SevenNet-0 (machine-learned potential) run on Ag8Au2In [C2/m, No. 12] finished: min. optical phonon freq. at Γ (imag. as negative) = 49.83 cm-1
TASK run on Mg3O14P2Pb3Te [P321, No. 150] finished: calculated widest DOS gap near the Fermi level E_F = 5.340 eV, calculated energy of the lowest unoccupied state relative to the highest occupied state = 5.340 eV [lab value: band gap = 4.96 eV (trigonal)]
r²SCAN run on monoclinic hafnium oxide(100), 5.0 Å thick film finished: electron affinity = 3.48 eV [lab value: HfO2 (phase not stated): electron affinity = 2.7 eV]
WC run on AuInSb(110) [F-43m, No. 216], 9.4 Å thick film finished: E_surf = 0.58 J/m²